r2SCAN gives the 197Au Mössbauer spectrum of Lu2Au2In [P4/mbm] an Au quadrupole splitting of 2.02 mm/s, an electric field gradient (EFG) Vzz at gold nuclei of 16.6 ×10²¹ V/m² and a quadrupole asymmetry parameter for gold of 0.98.

r²SCAN+U predicts that TiVO4 [Pmn21] has an rms displacement of O along the a axis at 298 K of 0.084 Å, an rms displacement u_rms of O along [010] at T = 298 K of 0.082 Å and a root-mean-square displacement of oxygen along the c axis at 298 K of 0.073 Å.

r²SCAN + SOC predicts that SrCrSeO6 [C2] has a MAE/V of 0.027 MJ/m³ and a magnetic anisotropy energy (MAE) of 0.019 meV per magnetic atom.

r2SCAN predicts that non-crystalline W0.79Ta0.21 (remark: a learned potential made the glass; the density missed its lab check) has a Young's modulus (Y) of 180.208 GPa.

r²SCAN+rVV10 predicts that Ba6SeS4 [Cmcm] has a formation energy relative to the convex hull of 61 meV per atom, a crystal binding energy relative to isolated atoms of 4.73 eV atom⁻¹, a density of states at the Fermi level of 0.31 per eV per atom, a band value of the electronic specific heat coefficient of 8.0 mJ/(mol K²) and a volumetric mass density of 4.48 g/cm³.

r2SCAN predicts that the 193Ir Mössbauer parameters of Ra3Ir2H12 [P-3m1] has an Ir quadrupole splitting of -0.25 mm/s, an electric field gradient (EFG) Vzz at iridium nuclei of -1.61 ×10²¹ V/m² and a quadrupole asymmetry parameter for iridium of 0.00.

r2SCAN gives AuGeP2 [I-42d] an electric field gradient (EFG) Vzz at gold nuclei of 8.04 ×10²¹ V/m², a quadrupole asymmetry parameter for gold of 0.00, an Au quadrupolar coupling constant CQ (absolute value) of 106 MHz and a position of the highest-frequency peak in the gold NQR spectrum of 53.2 MHz.

r²SCAN + SOC predicts that Ni2MnAl [I4/mmm] has an orbital magnetic moment of manganese with spins along c of 0.017 μ_B and a Mn orbital moment for magnetization along the a axis of 0.015 μ_B.